crystal; symmetry; theory; directionally averaged hole effective mass (harmonic mean) [m0]; polycrystalline shear modulus in the Voigt-Reuss-Hill approximation [GPa]; Young's modulus E in the Hill approximation [GPa]; mixing energy relative to Ga3SiCN3 and Ga3SiCP3 in the Pm structure [meV/atom]; VRH Poisson's ratio; Vickers hardness predicted by an empirical model [GPa]
Ga3SiCPN2; No. 6; r2SCAN; 0.392; 100.1; 247.9; 153.0; 0.238; 15.12